Computed values

Calculations on Tiᵢ in monoclinic HfO₂ (net spin 0 μB at charge +2 and 1 μB at charge +1) with r²SCAN + one-dimensional multiphonon theory with HSE06 coupling (remark: the spin is unsure; a lower electronic state was found; from an extrapolated curve; other routes probably dominate; depends on where the coupling is taken; such values missed their lab check badly, and real capture can be far faster) yield a σn(T = 300 K) for direct multiphonon capture of an electron at a defect of charge +2 of 3.6e-18 cm².